{"formula": "tetragonal La2ON(101) slab", "sg": "I4_1/amd, #141", "xc": "r2SCAN+rVV10", "work function φ [eV]": 2.48}
{"formula": "GdScAl2O6", "sg": "Pmc21", "xc": "r²SCAN", "volume [Å3/atom]": 9.9}
{"formula": "tetragonal Be7PbGe8P16", "sg": "P-4, #81", "xc": "r2SCANh", "volume [Å3/atom]": 18.2}
{"formula": "AgI", "sg": "I4/mmm", "case": "(105) surface", "xc": "r2SCAN+rVV10", "remark": "perhaps lowered by a distortion", "surface energy per unit area [J/m²]": 0.29}
{"formula": "UPt6Ga", "sg": "P4/mmm", "xc": "r²SCAN", "calculated band gap [eV]": 0.00}
{"formula": "monoclinic In(SeO4)(OH)", "sg": "P2_1/c, #14", "case": "(001) face", "xc": "r2SCAN+rVV10", "remark": "about 1.3 eV more on a face of like energy", "IE (semilocal DFT) [eV]": 8.59, "semilocal electron affinity χ = E_vac − E_C [eV]": 5.24}
{"formula": "orthorhombic Be2SiS2Cl4", "sg": "Ibam, #72", "case": "Al on the Si site", "xc": "r2SCAN+rVV10, against HSE06's band edges", "remark": "relaxed again to a volume 9% smaller than its try's", "acceptor level above the VBM [eV]": 1.45, "distance of the deepest charge transition level from the closer band edge [eV]": 1.45, "E_peak of the acceptor emission [eV]": 2.64, "classical carrier capture barrier ΔE_b [eV]": 3.16}
{"formula": "cubic Ir2FeGa", "sg": "Fm-3m, #225", "xc": "r²SCAN", "largest local moment [μ_B]": 3.40, "magnetisation μ_0M [T]": 0.97, "modulus of the electron spin polarization P(E_F) [%]": 69, "energy of the lowest non-ferromagnetic order relative to the ferromagnetic state [meV per magnetic atom]": 96}
{"formula": "La4Y8Ni8Cu4Si20SeS3", "sg": "Pmm2", "xc": "r²SCAN", "B_0 [GPa]": 110}
{"formula": "monoclinic RbZr10O4N8", "sg": "P2_1/m, #11", "xc": "r²SCAN", "flatness of the Wulff polyhedron": 4.24, "largest {hkl} Wulff area fraction [%]": 70, "mean specific surface energy of the Wulff polyhedron [J/m²]": 0.71}
{"formula": "tetragonal Mo3GaSi5(001) slab", "sg": "I4mm, #107", "xc": "RPBE", "remark": "on the Si side of (001), C next to Mo and Si, O to Si", "dissociative adsorption barrier of gas-phase CO (RPBE) [eV]": 0.46, "dissociation barrier of adsorbed CO (RPBE) [eV]": 0.82, "E_TS for CO dissociation in RPBE [eV]": 0.46, "final-state energy E_FS for CO dissociation (adjacent fragments, RPBE) [eV]": -1.46}
{"formula": "triclinic Mn2O2(TeO3)", "sg": "P-1, #2", "xc": "r2SCAN+U+rVV10", "formation energy [eV/atom]": -1.65}
{"formula": "wurtzite-derived CdSnN2", "xc": "the study of doping limits (r2SCAN, against HSE06's band edges)", "E_F − E_V at the p-type doping limit [eV]": 1.47, "n-type dopability limit below the conduction-band minimum (CBM) [eV]": -2.21}
{"formula": "hexagonal Ta2W9N18", "sg": "P-62m, #189", "xc": "r²SCAN", "B_0 [GPa]": 291}
{"formula": "monoclinic ZnAl2SiN4", "sg": "Pc, #7", "xc": "HSE", "calculated band gap [eV]": 5.07}
{"formula": "scheelite SrWO4", "sg": "I4_1/a, #88", "xc": "HSE", "calculated min. direct gap [eV]": 6.07}
{"formula": "hexagonal ZrMoN2", "sg": "P6_3/mmc, #194", "xc": "r²SCAN", "volume [Å3/atom]": 10.9}
{"formula": "orthorhombic CdPt2Ru3O12", "sg": "Cmmm, #65", "xc": "r²SCAN", "volume [Å3/atom]": 11.1}
{"formula": "tetragonal Ba2Nd2Hg2H", "sg": "I-4, #82", "xc": "r2SCAN+rVV10", "remark": "4f moments left out; the magnetic order is undecided", "largest local moment [μ_B]": 0.06, "magnetisation μ_0M [T]": 0.05, "modulus of the electron spin polarization P(E_F) [%]": 18}
{"formula": "hexagonal GeSi2N4", "sg": "P6_3/m, #176", "xc": "r²SCAN", "volume [Å3/atom]": 11.0}
{"formula": "Na7MgScGe4Se12", "sg": "P2", "xc": "HSE", "calculated E_g (with SOC) [eV]": 2.85}
{"formula": "rhombohedral WP8O14", "sg": "R-3m, #166", "xc": "r²SCAN", "B_0 [GPa]": 41}
{"formula": "tetragonal Mo31Rh5Al4", "sg": "P4/nmm, #129", "xc": "r²SCAN", "volume [Å3/atom]": 15.2}
{"formula": "monoclinic Ga2SiO5", "sg": "C2/m, #12", "xc": "HSE", "calculated band gap [eV]": 4.64}